layered Ruddlesden-Popper perovskite Sr4Ti3O10, (001) film clamped to the lattice of SrVO3, space group Cmce, the ideal Ruddlesden-Popper cell's axes a ≤ b | LDA (remark: the same calculation in PBEsol on the r2SCAN+rVV10 structure missed its lab check) | optical permittivity along a: 5.82 | optical permittivity along b: 5.82 | optical permittivity along c: 5.48
Ti-site co-substituted SrTiO3 perovskite (1 In + 1 Ta, 8-f.u. cell), lowest-energy configuration found, zero stress, space group P1, pseudocubic axes with a ≤ b ≤ c | GGA-PBEsol (remark: the same calculation in PBEsol on the r2SCAN+rVV10 structure missed its lab check; functionals give different space groups) | optical permittivity along a: 5.64 | optical permittivity along b: 5.62 | optical permittivity along c: 5.42
SrTiO3 (perovskite, 4 f.u. cell, 1 La in place of Sr, 1 N in place of O), lowest-energy configuration found, zero stress, space group P1, pseudocubic axes with a ≤ b ≤ c | GGA-PBEsol (remark: the same calculation in PBEsol on the r2SCAN+rVV10 structure missed its lab check) | optical permittivity along a: 6.50 | optical permittivity along b: 6.46 | optical permittivity along c: 7.42
perovskite BaTiO3 with 1 Ge for Ti in 8 formula units, stress-free, space group R3m, pseudocubic axes a ≤ b ≤ c | PBEsol on r2SCAN+rVV10 geometries (remark: this method missed its lab check) | optical permittivity along a: 5.93 | optical permittivity along b: 5.93 | optical permittivity along c: 5.93
(Al, P) co-doped anatase TiO2 (1 Al_Ti + 1 P_Ti in 8 f.u.), most stable of the configurations tested, unstressed, P1 space group, axes in the ideal anatase setting with a ≤ b | LDA (remark: the same calculation in PBEsol on the r2SCAN+rVV10 structure missed its lab check) | optical permittivity along a: 5.77 | optical permittivity along b: 5.37 | optical permittivity along c: 5.19
Gd-doped rutile TiO2 with 1 Gd replacing Ti and 1 interstitial H per 8 formula units, most stable ordering identified (P1), optimized at zero stress, undistorted rutile axes labeled so that a ≤ b | LDA (remark: the same calculation in PBEsol on the r2SCAN+rVV10 structure missed its lab check) | optical permittivity along a: 6.38 | optical permittivity along b: 6.37 | optical permittivity along c: 7.15
SmAlO3 perovskite, space group Pnma, zero stress, pseudocubic axes with a ≤ b ≤ c | LDA (remark: the same calculation in PBEsol on the r2SCAN+rVV10 structure missed its lab check) | optical permittivity along a: 4.31 | optical permittivity along b: 4.46 | optical permittivity along c: 4.46
rutile TiO2 with 2 Ti replaced by Al and 1 oxygen vacancy in a supercell of 16 formula units, lowest arrangement found, (100) film at 0% biaxial strain, space group Fmm2, the ideal rutile cell's axes | PBEsol on r2SCAN+rVV10 geometries (remark: this method missed its lab check; functionals give different space groups) | optical permittivity along a: 6.22 | optical permittivity along b: 6.22 | optical permittivity along c: 7.68